Simulation summary

Hf2SnSe6 (Immm), at 1 GPa
functional: PBE
calculated band gap: 0.0 eV

TaNbN (P31m)
functional: LDA
calculated band gap: 0.0 eV